Calculated properties

## GeHf2O8Sn in Cmm2, Pb dopant on a Sn site, 1 in 4
optB88-vdW results
remark: doubtful: it includes the strain energy of another functional's geometry
ΔE_sub: 2.74 eV

## Ir4Cu in I4/m, Ag substituting for Cu, 1 in 8
vdW-DF3-opt1 results
electronic density of states near the Fermi level (within about 0.4 eV): 0.958 states/eV per atom